Simulation summary

Within ωB97M-V/SMD//B3LYP-D4 with no outer waters, [Y(NH$_2$O)(H$_2$O)$_6$]²⁺(aq) (distorted dodecahedral, singlet, ligand bound by 1 O on N and 1 amine N; ligand, in any protonation state: hydroxylamine) is found to have an intrinsic atomic orbital charge on Y of 1.43 e, an intrinsic atomic orbital charge on the NH2O ligand of -0.45 e, a mean intrinsic atomic orbital charge per water ligand of 0.17 e and an intrinsic atomic orbital charge on the most positive H of 0.435 e.